Calculated properties

Calculations on B2 zirconium cobalt with PBE+D3 yield a site-resolved spin magnetic moment of Zr of 0.06 Bohr magnetons and a site-resolved spin magnetic moment of Co of 0.95 Bohr magnetons.
Calculations on Zr3Al [Pm-3m] with AM05 yield a site-resolved spin magnetic moment of Zr of 0.00 Bohr magnetons.